{"formula": "GaSb", "case": "interstitial Ar, μ_i = μ_i(pure element) for every species", "xc": "r2SCAN+rVV10 with HSE06 band edges", "remark": "an unsure finite-size correction; a lower state may be missing; not checked against measurements", "defect formation energy E^f for a mid-gap Fermi level [eV]": 3.17, "lowest-formation-energy charge state at midgap [e]": 0.00}
{"formula": "ordered Ga₀.₅Al₀.₅Sb", "sg": "P4̄m2, no. 115", "case": "K-for-Al substitution, ordered alloy, elemental reference states for all atomic chemical potentials", "xc": "r2SCAN+rVV10 with HSE06 band edges", "remark": "not converged with the cell's size; not checked against measurements", "defect formation energy E^f for a mid-gap Fermi level [eV]": 2.56, "lowest-formation-energy charge state at midgap [e]": -2}
{"formula": "ordered Mg₀.₇₅Cd₀.₂₅Te", "sg": "P4̄3m, no. 215", "case": "P-for-Mg substitution, ordered alloy, elemental reference states for all atomic chemical potentials", "xc": "DFT-HSE06", "remark": "not checked against measurements", "defect formation energy E^f for a mid-gap Fermi level [eV]": 4.20, "lowest-formation-energy charge state at midgap [e]": 1, "defect formation energy at the valence band maximum (q = +2) [eV]": 2.51, "defect formation energy at the valence band maximum (q = +1) [eV]": 2.82, "defect formation energy at the valence band maximum (q = 0) [eV]": 4.37, "defect formation energy at the valence band maximum (q = -1) [eV]": 6.30}
{"formula": "clausthalite (PbSe)", "case": "As-for-Se substitution, μ_i = μ_i(pure element) for every species", "xc": "rev-vdW-DF2 with HSE06 band edges", "remark": "not checked against measurements", "defect formation energy E^f for a mid-gap Fermi level [eV]": 1.21, "lowest-formation-energy charge state at midgap [e]": -1}